Calculated properties

a Si dangling bond (backed by two Si and one O) near the interface of HfSiO4 on Si(001), 0.6 Å into the Si from interface 2, the lower (001) face of Si against HfSiO4, total charge 0, reaction: Si-H + H′2 → Si-H′ + HH′ by r2SCAN + harmonic transition-state theory (remark: one path at one site in one model; only H's modes are counted; no tunnelling; the same calculation in HSE06 missed its lab check) → forward H/D kinetic isotope effect at 125 °C 2.4, forward H/D kinetic isotope effect at 400 °C 2.1, hydrogen/deuterium rate ratio of the back reaction at 125 °C 2.2, hydrogen/deuterium rate ratio of the back reaction at 400 °C 2.1
an O vacancy near the interface of SiO2 on the polar faces of 4H-SiC, 3.5 Å into the amorphous SiO2 from interface 1, the Si face, (0001), of 4H-SiC against SiO2, total charge 0, reaction: Si-Si + NH3 → Si-NH2 + H-Si by r2SCAN + harmonic transition-state theory (remark: one path at one site in one model; the bonds that change differ from those named; more than one step, with one saddle converged; only H's modes are counted, with one too many at the saddle; no tunnelling; not checked against measurements) → forward H/D kinetic isotope effect at 125 °C 1.0, forward H/D kinetic isotope effect at 400 °C 1.0, hydrogen/deuterium rate ratio of the back reaction at 125 °C 0.4, hydrogen/deuterium rate ratio of the back reaction at 400 °C 0.6
model 3 of the (Si2O)≡Si• dangling bond near the Si(001)/SiO2 interface, 0.7 Å into the Si from interface 2, total charge -1, reaction: Si-H → H in one of that atom's back bonds by r2SCAN + harmonic transition-state theory (remark: one path at one site in one model; a carrier stays in the bands, so the reacting atoms have another charge; only H's modes are counted, with one too many at the saddle; no tunnelling; the same calculation in HSE06 missed its lab check) → forward H/D kinetic isotope effect at 125 °C 1.4, forward H/D kinetic isotope effect at 400 °C 1.2